DFT results

1. GeBiSbTe4 [C2/m]: rev-vdW-DF2 direction-averaged hole mass m_h (harmonic mean) 0.063 m₀
2. AlGa2Nb3N8 [Pm]: PBE (remark: doubtful) direction-averaged hole mass m_h (harmonic mean) 1.514 m₀
3. HfZrP2Cl2 [Pm], 2D sheet, 2-layer stack: PBE (remark: doubtful) direction-averaged hole mass m_h (harmonic mean) 2.431 m₀
4. Zn2CdSSe2 [P1]: PBE direction-averaged hole mass m_h (harmonic mean) 0.283 m₀
5. WSSe [P-3m1], 2D sheet, 2-layer stack: WC direction-averaged hole mass m_h (harmonic mean) 1.242 m₀
6. W2MoS3Se3 [Cm], 2D sheet, number of layers: 1: GLLB-SC direction-averaged hole mass m_h (harmonic mean) 0.494 m₀
7. Janus SnSSe [P3m1], sheet, 2 layers: PBE+D3(BJ) direction-averaged hole mass m_h (harmonic mean) 0.412 m₀
8. Y3LuN4 [Pm-3m]: MS2 direction-averaged hole mass m_h (harmonic mean) 0.369 m₀
9. HfTiCl8 [P2]: optB88-vdW (remark: doubtful) direction-averaged hole mass m_h (harmonic mean) 1.787 m₀
10. MgZn5O6 [P31m]: PBE direction-averaged hole mass m_h (harmonic mean) 0.589 m₀, VRH shear modulus G 41.74 GPa, VRH-averaged elastic modulus E 112.8 GPa, stiffness matrix element C11 187.4 GPa, stiffness matrix element C12 105.0 GPa
11. SiGeO4 [P63]: PBE direction-averaged hole mass m_h (harmonic mean) 2.151 m₀
12. Sb4S3Se3 [P2/m], 2D sheet, 3-layer stack: PBE+D3 (remark: doubtful: the gap is so narrow that the bands may be inverted) direction-averaged hole mass m_h (harmonic mean) 0.663 m₀
13. AlInO3 [C2/m]: PBE (remark: doubtful) direction-averaged hole mass m_h (harmonic mean) 4.828 m₀
14. BiTeCl [P63mc], sheet, 2 layers: r²SCAN+D3(BJ) direction-averaged hole mass m_h (harmonic mean) 1.528 m₀
15. MgCd2ZnTe2Se2 [P1]: PBE direction-averaged hole mass m_h (harmonic mean) 0.215 m₀, energy of mixing ΔE_mix (reference states: MgCd2ZnTe4 and MgCd2ZnSe4, both in space group I-4) 8.729 meV per atom
16. PbZnO2 [P4mm]: PBE (remark: doubtful) direction-averaged hole mass m_h (harmonic mean) 0.841 m₀
17. HfSnSi2O8 [P1]: PBE (remark: doubtful) direction-averaged hole mass m_h (harmonic mean) 3.485 m₀
18. ZnSiN2 [R3m]: PBEsol direction-averaged hole mass m_h (harmonic mean) 0.582 m₀, VRH shear modulus G 92.98 GPa, VRH-averaged elastic modulus E 239.3 GPa, stiffness matrix element C11 336.9 GPa, stiffness matrix element C12 123.5 GPa
19. CdI2-type MgI2 [P-3m1], 2D sheet, 2-layer stack: LDA direction-averaged hole mass m_h (harmonic mean) 1.190 m₀
20. In4Se3S [C2/m]: revPBE+D3 direction-averaged hole mass m_h (harmonic mean) 0.213 m₀
21. SnZnSe2 [R3m]: PBEsol+D3 (remark: doubtful: the gap is so narrow that the bands may be inverted) direction-averaged hole mass m_h (harmonic mean) 0.172 m₀
22. BiSbSTe2 [R3m]: PBE+D3 direction-averaged hole mass m_h (harmonic mean) 0.119 m₀
23. Al2PAs [R3m]: LDA direction-averaged hole mass m_h (harmonic mean) 0.274 m₀
24. SnGe2SeTe2 [P3m1]: GLLB-SC direction-averaged hole mass m_h (harmonic mean) 0.334 m₀
25. NaLiZrMoO6 [R3]: PBEsol (remark: doubtful) direction-averaged hole mass m_h (harmonic mean) 3.185 m₀
26. CdZnGe2O6 [R3]: AM05 direction-averaged hole mass m_h (harmonic mean) 2.216 m₀
27. WMoS2Se2 [Cm]: SCAN direction-averaged hole mass m_h (harmonic mean) 0.794 m₀
28. InTeI [P2_1/c], 2D sheet, number of layers: 1: revPBE+D3(BJ) direction-averaged hole mass m_h (harmonic mean) 0.992 m₀
29. Pb5S4Se [R-3m]: PBE (remark: doubtful) direction-averaged hole mass m_h (harmonic mean) 0.103 m₀
30. Zn2Ge2As3P [C2]: PBE (remark: doubtful: the gap is so narrow that the bands may be inverted) direction-averaged hole mass m_h (harmonic mean) 0.057 m₀
31. In2AlGaP4 [Cm]: PBEsol direction-averaged hole mass m_h (harmonic mean) 0.271 m₀, energy of mixing ΔE_mix (reference states: InGaP2 and InAlP2, both in space group P3m1) 0.560 meV per atom
32. Ge2SSe [P21/m], sheet, 3 layers: LDA direction-averaged hole mass m_h (harmonic mean) 0.294 m₀